Computed values

Formula	Space group	System	Theory	Remark	Principal ¹¹⁵In hyperfine value (smallest in size) [MHz]	Principal ¹¹⁵In hyperfine value (middle in size) [MHz]	Principal ¹¹⁵In hyperfine value (largest in size) [MHz]
ZnGaInO₄	P2/m, #10	silver incorporated on the gallium sublattice, Ga and Zn ordered in rows, charge +1, spin 1/2, about Cs symmetry, nucleus: In with 6 O at 2.13 to 2.23 Å, 4.86 Å from the atom with the most spin, mean of 2 alike	HSE06	the isotropic part lacks core polarization	-3.04	-3.84	-3.97
bixbyite In2O3	Ia-3	N on O's site, charge 0, spin 1/2, about C1 symmetry, nucleus: In with 5 O at 2.14 to 2.27 Å and 1 N at 2.18 Å, 2.18 Å from the atom with the most spin	HSE06	the isotropic part lacks core polarization	-156	-159	-168